{"formula": "AsS2", "sg": "C2/m", "case": "on the lattice of SbS2", "xc": "B3LYP", "calculated electronic band gap [eV]": 2.07}
{"formula": "Cd2AgInS4", "sg": "Cm", "case": "on the lattice of Mg2AgInS4", "xc": "HSE06", "calculated electronic band gap [eV]": 1.39}
{"formula": "K2HfI6", "sg": "R-3", "xc": "GW (G0W0@PBEsol)", "calculated electronic band gap [eV]": 3.88}
{"formula": "cadmium diarsenide", "sg": "I4122", "expt.": "band gap 1.0 eV (approximate value, crystalline)", "xc": "r2SCANh", "calculated electronic band gap [eV]": 1.06}